PBE run on trigonal RhCo6Ni5 in P3m1, no. 156, +0.8% uniaxial strain along [0001] finished: mean transverse normal strain = -0.183 %
PBEsol run on AlAsO4 in I-4, -2% uniaxial strain along [001] finished: mean transverse normal strain = 0.759 %
PBE run on rhombohedral Bi7Sb in R3m, no. 160, +1% uniaxial strain along [0001] finished: mean transverse normal strain = -0.218 %
r²SCAN run on GeSi7C8 in P3m1, -1% uniaxial strain along [0001] finished: mean transverse normal strain = 0.088 %